Calculated properties

compound, system, functional, remark, result
cubic Y2O3, "Fe substitutional on Y, charge -2, spin 3/2, on the Y site with 6 O at a mean 2.28 Å, about C1 symmetry, nucleus: Fe with 3 O at 1.96 to 2.14 Å, part of the defect and with the most spin", r²SCAN on HSE06 geometries, "transition-metal guests' couplings missed their lab check; the orbital term is left out, and may be large", isotropic ⁵⁷Fe hyperfine coupling constant A_iso -28.6 MHz; iron-57 axial hyperfine constant (A∥ − A_iso)/2 5.15 MHz
bare Ta(110) surface, "surface Ta atom (bonded to 10 Ta, and to O of the adsorbate; 0.1 Å above the adsorbate-free surface's top heavy atom; Ta-Ta 2.85 to 3.39 Å, Ta-adsorbate O 2.09 Å) beside intact adsorbed hexafluoroacetylacetone (enol), 0.81 nm⁻² coverage", PBEsol ΔSCF on r²SCAN+rVV10 geometries, "its lab check passed, but had no case like this", "binding energy of the Ta 4f7/2 photoemission line (zero at the Fermi level, calibrated using one measured line) 22.45 eV; ΔBE(Ta 4f7/2) vs. the substrate peak 0.88 eV"
surface step Al(CH3)2Cl(ads) → Al(CH3)Cl(ads) + CH3(ads) on Al/Co-terminated CoAl(110) with a preadsorbed CO coverage of 6.6 nm⁻², surface cell area 0.91 nm², harmonic transition-state theory on rev-vdW-DF2, "this method missed its lab check on clean surfaces' barriers; the saddle has no imaginary mode on a rigid slab; the layer rearranges into a higher form than its reference, and a lower one may exist; may be too fast, as any rise to the separated fragments isn't counted", log10 of the forward rate constant in s⁻¹ at 200 °C 8.3; log10 of the forward rate constant in s⁻¹ at 300 °C 8.8; log10 of the forward rate constant in s⁻¹ at 400 °C 9.2; log10 of the unblocked reaction probability per gas-surface encounter at 300 °C (no blocking by the layer) -0.9
interstitial H atom near the interface of a Si2N2O layer on Si(001), "interface 1, 0.5 Å deep in Si, 1 bonded Si neighbours when charged +1, 1 when charged -1", HSE06, one site in one model; a metastable level; not converged with the cell's size; this method missed its lab check, "thermodynamic transition level ε(0/-1) relative to the Si valence band maximum 0.48 eV; (0/-1) charge transition level below the CBM of Si 0.64 eV; E(0/-1) − E_V, with E_V of amorphous Si2N2O 1.98 eV; separation between the amorphous Si2N2O conduction-band edge and the 0/-1 trap level, E_C − E_t 3.03 eV"